DFT results

Task: estimate the r2SCAN result for monoclinic Zr2PdCuF11 (C2/m) (remark: has imaginary modes; may be too low, without LO-TO splitting).
Answer: largest phonon frequency in the Brillouin zone 625 cm-1

Q: What does r2SCAN+rVV10 give for hexagonal TiS2 (titanium disulfide) (P6_3mc) (remark: has imaginary modes; may be too low, without LO-TO splitting)?
A: The largest phonon frequency in the Brillouin zone is 400 cm-1.